Q: What does r2SCAN+rVV10 give for a single Ru atom adsorbed on Mo(110) at a biaxial strain of −3%?
A: The distance to the nearest Mo atom (at its lowest site) is 2.36 Å, the height above the clean surface's outermost atom (at its lowest site) is 1.84 Å, the Bader charge (at its lowest site) is -0.58 e and the magnitude of its Hirshfeld spin moment (at its lowest site) is 0.00 μB.